YAlGe₂O₇ (space group C2), neutral germanium-site vacancy (V_{Ge}), 33-atom simulation cell / r2SCAN / calculated widest band gap in the vicinity of the Fermi level: 2.307 eV / calculated energy separation between the highest filled and lowest empty states: 0.455 eV
Zr₆SiGe₅ (space group C2) / r2SCAN / enthalpy of formation: -0.9 eV/atom
RuNiGaAl (space group Pmmm), neutral gallium-site vacancy (V_{Ga}), 32-atom simulation cell / r2SCAN / average outward relaxation of the first-neighbor shell around the defect: 0.004 Å / maximum displacement of a host atom from its unrelaxed position: 0.074 Å
MgCdTe₂ (space group Cm), (010) facet, 4.6-Å-thick slab / BLYP (remark: doubtful: it includes the strain energy of another functional's geometry) / surface formation energy: 0.2 J m⁻²
MgCd4Se5 (space group Cm) / vdW-DF3-opt2 / calculated Eg: 0.7 eV
CsBiSTe (space group R3m), (112̄0) facet, 10.9-Å-thick slab / sX-LDA / ionisation energy: 4.3 eV
In5As4Sb (space group Imm2) / PBEsol / softest optical mode frequency at q = 0 (negative if unstable): 37.33 cm-1
MgNiSn2 (space group Cmmm), (100) surface, 6.9 Å film / PBEsol (remark: doubtful) / N(E) within ~0.2 eV of EF: 0.614 states/eV per atom
Pt₃Cu₄ (space group R3), substitutional zinc impurity at the platinum site (Zn_{Pt}), with 16.7% zinc / WC / N(E) within ~0.4 eV of EF: 0.448 states/eV per atom
hexagonal La₂O₃ (space group P3̄m1), substitutional cadmium impurity at the lanthanum site (Cd_{La}), 1 out of 18 / MACE-MPA-0 (machine-learned potential) / substitution energy: 6.1 eV
CdInSbSe (space group R3m), substitutional gallium impurity at the cadmium site (Ga_{Cd}), 1 out of 7 / PBEsol (remark: doubtful) / substitution energy: 0.7 eV
Ga₃N₂P (space group P31m), substitutional carbon impurity at the nitrogen site (C_{N}) (site 2 of 2), 1 out of 12 / HSE06 / calculated widest band gap in the vicinity of the Fermi level: 0.588 eV / calculated energy separation between the highest filled and lowest empty states: 0.000 eV
In3AlN3As (space group P3m1) / MS1 / N(E) within ~0.4 eV of EF: 0.065 states/eV per atom
Sn₂GeTe₃Se (space group Cm) / PET-OMAD-S (machine-learned potential) / polycrystalline shear modulus in the Voigt-Reuss-Hill approximation: 17.80 GPa / aggregate Young's modulus Y (VRH): 45.89 GPa / ω_max(Γ) of the simulation cell: 182.2 cm-1 / mixing energy relative to Sn₂GeTe₄ and Sn₂GeSe₄ in the C2/m structure: -0.068 meV/atom / ν_VRH: 0.289 / polycrystalline longitudinal elastic wave velocity vl: 3.076 km s⁻¹
Ti2NbCN2 (space group I4mm), (100) surface, 9.1 Å film / HSE06 / electron work function: 3.2 eV
LaYO3 (space group R-3), (0001) surface, 10.2 Å film / HSE06 / surface formation energy: 1.0 J m⁻²
ZrSn3S6Se2 (space group P3m1), Sb substituting for Se (next to 3 Zr), 1 in 6 / rVV10 / substitution energy: 2.4 eV
SrScAgSSe₂ (space group Cmcm) / PBEsol / polycrystalline transverse sound velocity: 2.449 km s⁻¹ / Debye temperature from elastic constants: 289.0 K
RuRhCoAl (space group P3m1), (112̄0) facet, 8.2-Å-thick slab / HISS (remark: doubtful) / electron work function: 4.5 eV
Sr₃Al₂SnGe (space group Imm2) / r2SCAN / N(E) within ~0.2 eV of EF: 0.261 states/eV per atom
Pt₄SSe₇ (space group P3m1), substitutional iodine impurity at the selenium site (I_{Se}) (site 1 of 7), 1 out of 21 / r2SCAN+D3(BJ) / N(E) within ~0.4 eV of EF: 0.265 states/eV per atom
Au₂Ag₂SnBi (space group I4mm), (100) facet, 4.1-Å-thick slab / r2SCAN+SOC (remark: doubtful: it includes the strain energy of another functional's geometry) / surface formation energy: 0.7 J m⁻²
In2AlPSb2 (space group Cm), Si substituting for Al (next to 2 P and 2 Sb), 1 in 6 / LDA / calculated energy separation between the highest filled and lowest empty states: 0.000 eV
YScAsSe (space group R3m), neutral Se vacancy, 52-atom cell, from the pure elements / PBEsol / E_form: 4.4 eV